Calculated properties

Compound & Symmetry & System & Method & Remark & Result \\
\hline
Sn6GeSi3 & R3m & - & OFR2 & doubtful: it includes the strain energy of another functional's geometry & formation energy 0.1 eV/atom \\
davemaoite (CaSiO$_{3}$) & Pm$\bar{3}$m & - & r²SCAN50 & - & computed band gap 10.3 eV \\
tetragonal CuLa$_{2}$LiO$_{2}$S$_{2}$ & P$\bar{4}$m2 & ε$_{biax}$ = +0.8% in the (100) plane & DFT-PBEsol & - & energy relative to the unstrained cell 1.082 meV/atom; mean in-plane stress, positive in tension 1.299 GPa \\
orthorhombic Bi$_{2}$Sc$_{3}$Se & Immm & - & PET-OMAD-S (machine-learned potential) & - & formation energy -1.0 eV/atom \\
triclinic AlGaMgSeS$_{2}$Te & P1 & ε$_{biax}$ = +0.8% in the (001) plane & r²SCAN+SOC & - & volume 26 Å³/atom \\
monoclinic WSc$_{2}$C$_{2}$ & C2/c & - & optB88-vdW & - & density of states within about 0.2 eV of the Fermi level 0.477 states/eV per atom \\
tetragonal ZnBeLi$_{2}$Sb$_{2}$ & P$\bar{4}$m2 & - & SOGGA & - & bulk modulus 52 GPa \\
CuSi2P3 & Imm2 & -3% biaxial strain in the (100) plane & DFT (r2SCAN) & - & lowest optical phonon at the zone centre (negative if imaginary) 85.96 cm⁻¹; mean lattice thermal conductivity at 300 K 35.34 W/(m K); mean lattice thermal conductivity at 300 K with a single isotope of each element 36.01 W/(m K) \\
monoclinic Sn$_{4}$S$_{3}$Se & C2/m & - & DFT-PBEsol & - & formation energy -0.5 eV/atom \\
PbBe3TeSSe2 & Cm & - & DFT (r2SCAN) & - & lowest optical phonon at the zone centre (negative if imaginary) 77.03 cm⁻¹; mean electronic relative permittivity 7.877; long-wavelength refractive index (mean over directions) 2.807 \\
orthorhombic Ga$_{2}$ZnRh$_{6}$Hf$_{3}$ & Immm & - & HSE12 & - & density of states within about 0.4 eV of the Fermi level 0.395 states/eV per atom \\
orthorhombic Nb$_{2}$CSi & Pmm2 & - & HSE12+SOC & - & density of states within about 0.2 eV of the Fermi level 0.187 states/eV per atom; mean Fermi velocity 3.441 10⁵ m/s \\
orthorhombic P$_{2}$S$_{3}$ & Pnma & - & optB88-vdW & - & mean electron effective mass 0.35 m_e \\
tetragonal Ga$_{2}$GeTe & I$\bar{4}$2d & - & PET-OMat-S (machine-learned potential) & - & shear modulus (Hill average) 26.03 GPa; Young's modulus (Hill average) 64.40 GPa; elastic constant C11 64.89 GPa; elastic constant C12 29.68 GPa; elastic constant C13 28.25 GPa; elastic constant C33 65.41 GPa \\
orthorhombic Bi$_{6}$Ca$_{4}$O$_{13}$ & Amm2 & under an applied pressure of 20 GPa & MACE-MPA-0+D3(BJ) (machine-learned potential) & - & volume 14 Å³/atom \\
rhombohedral CdPb$_{4}$S$_{3}$Se$_{2}$ & R3m & - & DFT-PBEsol & - & formation energy -0.5 eV/atom \\
tetragonal Mn$_{2}$B & I4/mcm & in the unit cell of Co$_{2}$B & LDA+SOC & - & density of states within about 0.2 eV of the Fermi level 1.020 states/eV per atom \\
orthorhombic Ni$_{2}$W & Immm & ε$_{biax}$ = -1% in the (001) plane & DFT (r2SCAN) & - & lattice constant a 2.606 Å; lattice constant b 3.570 Å; lattice constant c 7.710 Å; density 13.94 g/cm³; mean distance to the nearest neighbour 2.538 Å; shortest distance from Ni to its first shell of neighbours 2.534 Å \\
InSc3Ag2 & P4/mmm & - & OFR2 & - & formation energy -0.4 eV/atom \\
orthorhombic HgCd$_{2}$MgS$_{4}$ & Amm2 & - & DFT (r2SCAN) & - & volume 25 Å³/atom \\
orthorhombic BaAsF & Cmcm & - & HSEsol+SOC & - & computed band gap 0.0 eV \\
rhombohedral BiScSr$_{2}$O$_{6}$ & R$\bar{3}$ & - & r²SCAN+D3(BJ)-ATM & - & static dielectric constant 31 \\
orthorhombic InY$_{2}$SbO$_{7}$ & Ama2 & in the unit cell of Y$_{2}$InBiO$_{7}$ & HSE06+BSE & - & refractive index at 589 nm with excitons 2.051 \\
cubic FeLaSr$_{2}$O$_{6}$ & Fm$\bar{3}$m & in the unit cell of Ba$_{2}$LaFeO$_{6}$ & DFT-PBEsol & doubtful: two programs disagree under PBEsol & lowest optical phonon at the zone centre (negative if imaginary) -149.4 cm⁻¹ \\